Crystal  Symmetry  System  Theory  Remark  ²⁹Si isotropic hyperfine coupling constant [MHz]  Silicon-29 dipolar hyperfine coupling constant (A∥ − A_iso)/2 [MHz]
diamond cubic elemental silicon  Fd-3m  pair made of a Na interstitial defect and a substitutional Au atom, charge -1, spin 1/2, about C1 symmetry, nucleus: Si with 4 Si at 2.35 to 2.36 Å, 3.83 Å from the atom with the most spin  r²SCAN on HSE06 geometries  the isotropic part lacks core polarization  -25.1  -3.66
3C-SiC  F-43m  Mo on Si's site, 3C polytype, charge 0, spin 1, about Td symmetry, nucleus: Si with 4 C at 1.88 to 1.89 Å, 5.34 Å from the atom with the most spin, mean of 12 alike  DD-PBE0 on HSE06 geometries  the isotropic part lacks core polarization  -0.91  -0.09
zinc-blende Si0.5Ge0.5  F-43m  Ni replacing Si, an ordered alloy, charge -1, spin 1/2, about Cs symmetry, nucleus: Si with 4 Ge at 2.39 to 2.41 Å, 3.94 Å from the atom with the most spin, mean of 2 alike  PBEsol on HSE06 geometries  not the lowest state that a search found; not HSE06's ground state; the isotropic part lacks core polarization  -28.5  -3.83
zircon-type hafnium(IV) silicate  -  vanadium replacing Hf, charge -1, spin 1, about Cs symmetry, nucleus: Si with 4 O at 1.62 to 1.63 Å, 2.85 Å from the atom with the most spin  DD-PBE0 on HSE06 geometries  the isotropic part lacks core polarization  -0.89  -0.67
β-Si3N4  P63/m  interstitial Rh, charge 0, spin 1/2, about C1 symmetry, nucleus: Si with 4 N at 1.73 to 1.75 Å, 2.72 Å from the atom with the most spin  DD-PBE0 on HSE06 geometries  the isotropic part lacks core polarization  2.07  -0.46
ZrSiO4  I41/amd  F on O's site next to Y on Zr's site, charge +1, spin 1/2, about C1 symmetry, nucleus: Si with 4 O at 1.60 to 1.67 Å, 1.67 Å from the atom with the most spin  DD-PBE0 on HSE06 geometries  the isotropic part lacks core polarization  22.2  -0.74
alpha-quartz silicon(IV) oxide  -  Hg replacing Si, charge +1, spin 3/2, about C1 symmetry, nucleus: Si with 4 O at 1.60 to 1.67 Å, 1.67 Å from the atom with the most spin  DD-PBE0 on HSE06 geometries  a lower, rearranged state exists; the ground state is unsure; the isotropic part lacks core polarization  11.8  -0.27
w-aluminium nitride  -  pair made of Si replacing Al and Ge replacing Al, charge -1, spin 1/2, about Cs symmetry, nucleus: Si with 4 N at 1.68 to 1.81 Å, part of the defect, 3.47 Å from the atom with the most spin  PBEsol on HSE06 geometries  this charge is never the stable one; the isotropic part lacks core polarization  -0.49  -1.38